DFT results

When the ErNaSe2 (10-14) surface (R-3m, No. 166) (outermost layer Se, subsurface NaEr) is calculated with DFT (r2SCAN) (remark: 4f levels left out), the tensile surface stress averaged over directions is 0.7 N/m.